First-principles data

| compound | system | functional | remark | result |
|---|---|---|---|---|
| organosilicate glass (SiCOH) with 25% of the bridging O atoms replaced by CH₂ (Si₃₂C₁₆O₄₈H₃₂ supercell) | reaction Si-O + HCl → Si-Cl + H-O of one molecule with one Si-O bond, minimum encountered when sampling such bonds | rev-vdW-DF2 on r²SCAN+rVV10 geometries | barely checked against measurements; the glass is a bond-switching model; probably about 0.2 eV too low, to judge by coupled cluster on molecules; the attacked bond doesn't fully break | transition state energy E_TS (referenced to the free gas and pristine glass) 0.78 eV |
| clean TiN(100) | reaction Ru(PhEt)(Et-chd) → Ru(PhEt)* + Et-chd* (Ru(PhEt)(Et-chd) = (1-ethyl-1,4-cyclohexadiene)(ethylbenzene)ruthenium) at a full inhibitor layer of butanal (bound by butanal → C4H7O* + ½ H2; 5.6 per nm²), less one molecule per cell,, A = 1.78 nm² per cell | rev-vdW-DF2//r²SCAN+rVV10 | not checked against measurements; a structure isn't fully relaxed; from a constrained structure, not a true saddle | TS energy relative to separated reactants 4.67 eV; reaction barrier from the adsorbed state 5.25 eV; change in transition-state energy on inhibition, inhibited minus uninhibited, most favourable site on each surface 4.28 eV |
| clean C54-TiSi₂(001) surface | reaction [C4H9S]* + Hf(NMe2)4 → NMe2* + [C4H9S]Hf(NMe2)3 (Hf(NMe2)4 = tetrakis(dimethylamido)hafnium) at a full inhibitor layer of butanethiol (bound by BuSH → C4H9S* + H*; 5.1 per nm²), A = 1.57 nm² per cell | rev-vdW-DF2//r²SCAN+rVV10 | not checked against measurements; from a constrained structure, not a true saddle; the slab has a lower form | TS energy relative to separated reactants 4.26 eV; reaction barrier from the adsorbed state 4.73 eV |
| hydrogenated silicon nitride glass (SiN:H, H atomic fraction 20%) represented by Si₄₄N₆₂H₂₆ | reaction Si-H + NH3 → Si-NH2 + H2 of one molecule with one Si-H bond, one bond (1.48 Å) selected as representative, nearest neighbors of the attacked Si: H 1.48 Å, N 1.71 Å, N 1.75 Å, N 1.75 Å, leaving H bonded to 1 Si | r²SCAN+rVV10 | barely checked against measurements; the glass is a bond-switching model; probably about 0.2 eV too low, to judge by coupled cluster on molecules; the highest of 2 saddles | transition state energy E_TS (referenced to the free gas and pristine glass) 1.86 eV; E_act with respect to the molecule's most favorable state next to the bond 1.98 eV |
| amorphous SiO₂ surface with an OH density of 4.1 nm⁻² | reaction O-H* + Ta(NMe2)5 → O-Ta(NMe2)4* + HNMe2 (Ta(NMe2)5 = pentakis(dimethylamido)tantalum) at a full inhibitor layer of bis(dimethylamino)dimethylsilane (bound by SiMe2(NMe2)2 + H* → SiC4H12N* + C2H7N; 2.1 per nm²), less one molecule per cell,, A = 1.45 nm² per cell | rev-vdW-DF2//r²SCAN+rVV10 | not checked against measurements; one patch of a glass that a learned potential made; the reference layer relaxed to a lower form; the slab has a lower form | TS energy relative to separated reactants -0.27 eV; reaction barrier from the adsorbed state 0.52 eV; change in transition-state energy on inhibition, inhibited minus uninhibited, most favourable site on each surface 0.83 eV; final-state energy with products adsorbed, relative to reactants at infinite separation -0.74 eV; overall energy change of reaction from isolated reactants to isolated products -0.32 eV |
| clean Mo(110) | reaction C2H5O* + H2O → EtOH + OH* at a full inhibitor layer of ethanol (bound by EtOH → C2H5O* + ½ H2; 5.9 per nm²), A = 1.54 nm² per cell | r²SCAN+rVV10 | this method missed its lab check on layers' densities and losses; a barrierless path may exist; the reference surface relaxed to a lower form | TS energy relative to separated reactants -0.56 eV |
| amorphous HfO₂ surface with an OH density of 6.7 nm⁻² | reaction [C2H3O2]* + Ru(tmm)(CO)3 → [C2H3O2]Ru(tmm)(CO)2* + CO (Ru(tmm)(CO)3 = tricarbonyl(trimethylenemethane)ruthenium) at a full inhibitor layer of acetic acid (bound by AcOH + OH* → C2H3O2* + H2O; 6.7 per nm²), less one molecule per cell,, A = 1.19 nm² per cell | optB88-vdW//r²SCAN+rVV10 | not checked against measurements; an unconfirmed saddle; one patch of a glass that a learned potential made | TS energy relative to separated reactants 1.01 eV; reaction barrier from the adsorbed state 1.71 eV |
| Si₂₇C₁₈O₄₅H₅₄ model of organosilicate glass (SiCOH) with a methyl-to-silicon ratio of 2:3 | reaction Si-CH3 + H2 → Si-H + CH4 of one molecule with one Si-CH3 bond, site-averaged over 3 representative bonds | r²SCAN+rVV10 | barely checked against measurements; the glass is a bond-switching model; probably about 0.2 eV too low, to judge by coupled cluster on molecules | transition state energy E_TS (referenced to the free gas and pristine glass) 2.97 eV; E_act with respect to the molecule's most favorable state next to the bond 3.05 eV |
| bare Ru(0001) | reaction Ru(EtCp)2 → C14H17Ru* + H* (by C-H scission; Ru(EtCp)2 = bis(ethylcyclopentadienyl)ruthenium) at a full inhibitor layer of 1,2-ethanedithiol (bound by ethanedithiol → C2H5S2* + ½ H2; 3.2 per nm²), 1.57 nm² cell | rev-vdW-DF2//r²SCAN+rVV10 | not checked against measurements; the inhibitors move aside, over an unknown barrier | TS energy relative to separated reactants 0.60 eV; reaction barrier from the adsorbed state 1.27 eV; change in transition-state energy on inhibition, inhibited minus uninhibited, most favourable site on each surface 2.44 eV |
| β-Si3N4(0001) with 6.0 OH and 6.0 NH per nm², carrying the product of O-H* + Ru(EtCp)2 → O-Ru(EtCp)* + EtCpH | reaction Ru(EtCp)* + H2 → RuH(EtCp)* + H* (with that H on an atom that held the fragment), 1.50 nm² cell | HSE06-D3(BJ)//r²SCAN+rVV10 | not checked against measurements; the slab has a lower form | TS energy relative to separated reactants 0.54 eV; final-state energy with products adsorbed, relative to reactants at infinite separation -0.14 eV |
| bare W(110) | reaction [C3H7O]* + HfCp(NMe2)3 → NMe2* + [C3H7O]Hf(C5H5)(NMe2)2 (HfCp(NMe2)3 = (cyclopentadienyl)tris(dimethylamido)hafnium) at a full inhibitor layer of isopropanol (bound by iPrOH → C3H7O* + ½ H2; 4.0 per nm²), 1.48 nm² cell | r²SCAN+rVV10 | not checked against measurements; a structure isn't fully relaxed; an inhibitor lifts off the surface, over an unknown barrier; from a constrained structure, not a true saddle; the true top may be higher | TS energy relative to separated reactants 1.86 eV; reaction barrier from the adsorbed state 2.65 eV |
| vitreous HfSiO₄ | reaction Hf-O + NH3 → Hf-NH2 + H-O of one molecule with one Hf-O bond, local geometry of one site picked for low-energy transition and final states: 1.97 Å bond from the attacked Hf (6 O ligands) to the leaving O (bound to 2 Hf, 107° apart) | r²SCAN on r²SCAN+rVV10 geometries | barely checked against measurements; a learned potential made the glass; other bonds change too; probably about 0.2 eV too low, to judge by coupled cluster on molecules; the search is unsure in glasses with a metal; the attacked bond doesn't fully break | transition state energy E_TS (referenced to the free gas and pristine glass) 0.30 eV |
| bare Cu(111) | reaction Hf(NMe2)4 → Hf(NMe2)3* + NMe2* (Hf(NMe2)4 = tetrakis(dimethylamido)hafnium) at a full inhibitor layer of butylamine (bound by BuNH2 → C4H10N* + ½ H2; 6.1 per nm²), 1.48 nm² cell | r²SCAN+rVV10 | not checked against measurements; a surface atom is drawn up, over an unknown barrier; from a constrained structure, not a true saddle; its electronic state is in doubt | TS energy relative to separated reactants 3.51 eV; reaction barrier from the adsorbed state 3.98 eV |
| borophosphosilicate glass (Si₂₈B₆P₄O₇₅, B:P:Si = 3:2:14) | reaction P=O + H2O → P(OH)-OH of one molecule with one P=O bond, at one 1.45 Å bond chosen for a low-energy saddle point, where the P under attack has 4 O neighbours and the O of the double bond has 1 P | r²SCAN+rVV10 | barely checked against measurements; the glass is a bond-switching model; other bonds change too; probably about 0.2 eV too low, to judge by coupled cluster on molecules; the highest of 2 saddles; a higher saddle may lie on the way | transition state energy E_TS (referenced to the free gas and pristine glass) 0.59 eV |
| (111) surface of silicon with one H atop every top-layer Si atom | etch step (*Si)SiCl3 + Cl(g) → *Si• + SiCl4(g) (Cl• breaking the last Si-Si back bond; once the site has reacted with 2 HCl), surface area of 1.15 nm² per cell | RPBE//r²SCAN+rVV10 | r2SCAN+rVV10 missed its lab check on barriers; a barrierless path may exist; its electronic state is in doubt; semilocal DFT tends to lower or remove radicals' barriers; the path was followed in a higher electronic state; without the halogen atom's spin-orbit coupling | TS energy relative to separated reactants 0.12 eV |
| amorphous Al2O3 with 7.2 OH per nm² | reaction AlMe3 → AlMe2* + Me* (AlMe3 = trimethylaluminium), 1.11 nm² cell | ωB97M-V//r²SCAN+rVV10 | r2SCAN+rVV10 missed its lab check on barriers; one patch of a glass that a learned potential made; other bonds change too; the slab has a lower form | TS energy relative to separated reactants -1.28 eV |
| amorphous Ta₂O₅ surface with an OH density of 4.7 nm⁻² | reaction Ru(tmm)(CO)3 → Ru(tmm)(CO)2* + CO (Ru(tmm)(CO)3 = tricarbonyl(trimethylenemethane)ruthenium) at a full inhibitor layer of ethanol (bound by EtOH + OH* → C2H5O* + H2O; 4.7 per nm²), less one molecule per cell,, A = 1.27 nm² per cell | optB88-vdW//r²SCAN+rVV10 | not checked against measurements; a higher saddle may lie on the way; from a constrained structure, not a true saddle; one patch of a glass that a learned potential made; the constraint may raise the top; the slab has a lower form | TS energy relative to separated reactants 2.63 eV; reaction barrier from the adsorbed state 3.43 eV; change in transition-state energy on inhibition, inhibited minus uninhibited, most favourable site on each surface 2.09 eV |
| bare cubic TaN(100), distorted | reaction BuPO3H2 → O2P(OH)Bu* + H* (by O-H scission, on the surface's metal atoms; BuPO3H2 = butylphosphonic acid), A = 1.54 nm² per cell | optB88-vdW//r²SCAN+rVV10 | r2SCAN+rVV10 missed its lab check on barriers; a structure isn't fully relaxed; its electronic state is in doubt; the ideal slab's distortion is peculiar to this cell | TS energy relative to separated reactants -1.78 eV |
| amorphous TiO₂ surface with an OH density of 4.1 nm⁻² | reaction O-H* + Ru(tmm)(CO)3 → O-Ru(CO)3(tmm·H)* (Ru(tmm)(CO)3 = tricarbonyl(trimethylenemethane)ruthenium) at a full inhibitor layer of acetylacetone (enol) (bound by Hacac + OH* → C5H7O2* + H2O; 2.0 per nm²), A = 1.46 nm² per cell | r²SCAN+rVV10 | not checked against measurements; from a constrained structure, not a true saddle; one patch of a glass that a learned potential made | TS energy relative to separated reactants 0.65 eV; reaction barrier from the adsorbed state 1.49 eV; change in transition-state energy on inhibition, inhibited minus uninhibited, most favourable site on each surface 0.36 eV |
| amorphous carbon-doped silicon oxide (SiCOH) with a methyl/Si molar ratio of one third (represented by Si₃₀C₁₀O₅₅H₃₀) | reaction Si-CH3 + NH3 → Si-NH2 + CH4 of one molecule with one Si-CH3 bond, site-averaged over 3 representative bonds | PBE0-D3(BJ) on r²SCAN+rVV10 geometries | barely checked against measurements; the glass is a bond-switching model; probably about 0.2 eV too low, to judge by coupled cluster on molecules | transition state energy E_TS (referenced to the free gas and pristine glass) 2.17 eV; E_act with respect to the molecule's most favorable state next to the bond 2.51 eV |
| FSG dielectric (SiOF) with [F] = 7 at.% (Si₃₆F₈O₆₈) | reaction Si-F + HCl → Si-Cl + HF of one molecule with one Si-F bond, one bond (r = 1.58 Å) selected for low E_TS, attacked Si with r(Si–F) = 1.58 Å and r(Si–O) = 1.61/1.61/1.61 Å, leaving F CN = 1 (Si) | r²SCAN+rVV10 | barely checked against measurements; the glass is a bond-switching model; probably about 0.2 eV too low, to judge by coupled cluster on molecules | transition state energy E_TS (referenced to the free gas and pristine glass) 1.44 eV; E_act with respect to the molecule's most favorable state next to the bond 1.84 eV |
| amorphous InGaZnO₄ surface with an OH density of 6.9 nm⁻² | reaction HfCl4 → HfCl4* (between the inhibitors) at a full inhibitor layer of (dimethylamino)trimethylsilane (bound by SiMe3(NMe2) + H* → SiC3H9* + C2H7N; 3.4 per nm²), less one molecule per cell,, A = 1.16 nm² per cell | optB88-vdW//r²SCAN+rVV10 | not checked against measurements; one patch of a glass that a learned potential made; the slab has a lower form; the top may be a constrained point on the way into the layer | TS energy relative to separated reactants -0.33 eV; reaction barrier from the adsorbed state 0.33 eV |
| vitreous Hf₂Si₂O₅N₂ | reaction Si-N + NH3 → Si-NH2 + H-N of one molecule with one Si-N bond, for one typical Si–N bond of length 1.69 Å, Si bound to 2 O and 2 N, departing N bound to 3 Si, Si–N–Si angles of 120° and 151° to this bond | r²SCAN on r²SCAN+rVV10 geometries | barely checked against measurements; a learned potential made the glass; other bonds change too; probably about 0.2 eV too low, to judge by coupled cluster on molecules; the search is unsure in glasses with a metal; the attacked bond doesn't fully break | transition state energy E_TS (referenced to the free gas and pristine glass) 2.56 eV |
| phosphosilicate glass with one P to eight Si (modelled as Si32P4O74) | reaction Si-O + H2O → Si-OH + H-O of one molecule with one Si-O bond, at one 1.65 Å bond picked for a low product, with the attacked Si bonded to 4 O, and the leaving O to 1 P and 1 Si at an angle of 130° to the bond | r²SCAN+rVV10 | barely checked against measurements; the glass is a bond-switching model; probably about 0.2 eV too low, to judge by coupled cluster on molecules | transition state energy E_TS (referenced to the free gas and pristine glass) 0.59 eV; E_act with respect to the molecule's most favorable state next to the bond 1.04 eV |